Calculated properties

At the r²SCAN with HSE06 band edges level, the $\mathrm{Y_{i}}$ defect in orthorhombic barium yttrium oxide (BaY$_{2}$O$_{4}$) (#62) shows a unpaired electrons (charge +3) of 0.00, a unpaired electrons (charge +2) of 1 and a unpaired electrons (charge +1) of 0.00.

According to r²SCAN with HSE06 band edges, the $\mathrm{O_{N}}$ defect in monoclinic Hf$_{3}$N$_{2}$O$_{3}$ (#8) (site 2a: 0.16 0 0.51) (remark: further charges may be stable) has a unpaired electrons (charge +1) of 0.00 and a unpaired electrons (charge 0) of 1.

According to r²SCAN with HSE06 band edges, the $\mathrm{Mo_{Nb}}$ defect in Wadsley–Roth Nb$_{9}$O$_{25}$P (#82) (8g (0.11, 0.22, -0.01)) (remark: further charges may be stable; By its imaginary polar vibration the perfect crystal would distort at 0 K, and these numbers are for the undistorted form; Its formation energy is below zero at every Fermi level, so either the crystal takes up this defect in bulk, or a competing phase that would limit it isn't listed) has a unpaired electrons (charge +1) of 0.00 and a unpaired electrons (charge 0) of 1.

According to r²SCAN with HSE06 band edges, the $\mathrm{Zn_{N}}$ defect in wurtsalt N$_{2}$ZnZr (#156) (1c site (2/3, 1/3, 0.19)) has a unpaired electrons (charge +3) of 0.00, a unpaired electrons (charge +1) of 0.00, a unpaired electrons (charge 0) of 1 and a unpaired electrons (charge -2) of 1.

At the r²SCAN with HSE06 band edges level, N on O's site in LuYO2(O2) (Cm) (site 2a at 0.59 0 0.78) (remark: further charges may be stable) shows a unpaired electrons (charge +3) of 0.00, a unpaired electrons (charge +1) of 2, a unpaired electrons (charge 0) of 1 and a unpaired electrons (charge -1) of 0.00.

At the r²SCAN with HSE06 band edges level, the $\mathrm{Cu_{V}}$ defect in sulvanite-type copper vanadium selenide (remark: further charges may be stable) shows a unpaired electrons (charge 0) of 2, a unpaired electrons (charge -1) of 3 and a unpaired electrons (charge -2) of 2.

At the r²SCAN with HSE06 band edges level, N on O's site in ZnSe2O5 (Pbcn) (site 4c at 0 0.43 0.25) shows a unpaired electrons (charge +3) of 0.00, a unpaired electrons (charge +1) of 0.00, a unpaired electrons (charge 0) of 1 and a unpaired electrons (charge -1) of 0.00.

According to r²SCAN with HSE06 band edges, the $\mathrm{O_{Cl}}$ defect in monoclinic BClO$_{7}$Tm$_{4}$ (#14) has a unpaired electrons (charge +2) of 1, a unpaired electrons (charge +1) of 0.00, a unpaired electrons (charge 0) of 1 and a unpaired electrons (charge -1) of 0.00.

At the r²SCAN with HSE06 band edges level, the $\mathrm{Ga_{Ge}}$ defect in orthorhombic Ba$_{2}$Ge (#62) shows a unpaired electrons (charge 0) of 1 and a unpaired electrons (charge -1) of 0.00.

At the r²SCAN+rVV10 with HSE06 band edges level, the $\mathrm{Te_{Sb}}$ defect in triclinic O$_{21}$S$_{6}$Sb$_{2}$ (#2) (Wyckoff position 2i (0.24, 0.08, 0.74)) shows a unpaired electrons (charge +1) of 0.00, a unpaired electrons (charge 0) of 1 and a unpaired electrons (charge -1) of 0.00.

According to r²SCAN with HSE06 band edges, the $\mathrm{Fe_{Zn}}$ defect in stannite CuGaS$_{4}$Zn$_{2}$ (remark: further charges may be stable) has a unpaired electrons (charge +1) of 5, a unpaired electrons (charge 0) of 4 and a unpaired electrons (charge -1) of 3.

At the r²SCAN with HSE06 band edges level, the $\mathrm{V_{O}}$ defect in tetragonal Ba$_{2}$FO$_{3}$Sc (#107) (4b (0, 0.5, 0.14)) (remark: further charges may be stable) shows a unpaired electrons (charge +2) of 0.00, a unpaired electrons (charge +1) of 1 and a unpaired electrons (charge 0) of 0.00.

At the r²SCAN with HSE06 band edges level, the $\mathrm{C_{N}}$ defect in hexagonal magnesium boron nitride (Wyckoff position 4e at (0, 0, 0.08)) (remark: further charges may be stable) shows a unpaired electrons (charge 0) of 1 and a unpaired electrons (charge -1) of 0.00.

At the r²SCAN with HSE06 band edges level, the $\mathrm{C_{O}}$ defect in rhombohedral MoO$_{12}$Y$_{6}$ (#148) (18f site, fractional coordinates 0.03, 0.22, 0.4) (remark: further charges may be stable) shows a unpaired electrons (charge +4) of 0.00 and a unpaired electrons (charge +3) of 1.

According to r²SCAN with HSE06 band edges, the $\mathrm{Co_{Mg}}$ defect in trigonal Ca$_{2}$MgO$_{3}$ (#164) has a unpaired electrons (charge +2) of 1, a unpaired electrons (charge 0) of 3 and a unpaired electrons (charge -1) of 2.

At the r²SCAN with HSE06 band edges level, the $\mathrm{S_{Ga}}$ defect in tetragonal Ag$_{2}$BGaS$_{4}$ (#82) shows a unpaired electrons (charge +1) of 0.00, a unpaired electrons (charge 0) of 1, a unpaired electrons (charge -1) of 0.00, a unpaired electrons (charge -2) of 1 and a unpaired electrons (charge -3) of 0.00.

According to r²SCAN with HSE06 band edges, Si on Sb's site in LiSbF6 (R-3) has a unpaired electrons (charge +1) of 0.00, a unpaired electrons (charge 0) of 1 and a unpaired electrons (charge -1) of 0.00.

According to r²SCAN with HSE06 band edges, the $\mathrm{Mg_{Al}}$ defect in orthorhombic Al$_{2}$O$_{5}$Sr$_{2}$ (#46) (site 4a: 0 0 0.5) (remark: further charges may be stable; Its formation energy is below zero at every Fermi level, so either the crystal takes up this defect in bulk, or a competing phase that would limit it isn't listed) has a unpaired electrons (charge 0) of 1 and a unpaired electrons (charge -1) of 0.00.

At the r²SCAN with HSE06 band edges level, the $\mathrm{N_{O}}$ defect in tetragonal La$_{4}$O$_{7}$Se$_{3}$Si$_{2}$ (#141) (Wyckoff position 8e at (0, 0.25, 0.14)) shows a unpaired electrons (charge +1) of 0.00, a unpaired electrons (charge 0) of 1 and a unpaired electrons (charge -1) of 0.00.

According to r²SCAN with HSE06 band edges, the $\mathrm{Mo_{Ta}}$ defect in hexagonal Ba$_{4}$O$_{9}$Ta$_{2}$ (#176) has a unpaired electrons (charge +1) of 0.00, a unpaired electrons (charge 0) of 1, a unpaired electrons (charge -1) of 2, a unpaired electrons (charge -2) of 3 and a unpaired electrons (charge -3) of 2.

At the r²SCAN with HSE06 band edges level, the $\mathrm{Cl_{O}}$ defect in trigonal In$_{2}$O$_{9}$Sc$_{4}$ (#165) (crystallographic site 6f, (x, y, z) = (0.31, 0, 0.25)) shows a unpaired electrons (charge +1) of 0.00, a unpaired electrons (charge 0) of 1 and a unpaired electrons (charge -1) of 0.00.

According to r²SCAN with HSE06 band edges, the $\mathrm{Ba_{Rb}}$ defect in tetragonal CdCsH$_{5}$Rb$_{2}$ (#140) (remark: further charges may be stable) has a unpaired electrons (charge +1) of 0.00 and a unpaired electrons (charge 0) of 1.

According to r²SCAN with HSE06 band edges, the $\mathrm{V_{Ga}}$ defect in rhombohedral AlGaSe$_{6}$Zn$_{3}$ (#146) has a unpaired electrons (charge -2) of 1 and a unpaired electrons (charge -3) of 0.00.

At the r²SCAN with HSE06 band edges level, the $\mathrm{F_{C}}$ defect in beta-silicon carbide (remark: further charges may be stable) shows a unpaired electrons (charge +3) of 0.00, a unpaired electrons (charge +2) of 1 and a unpaired electrons (charge +1) of 0.00.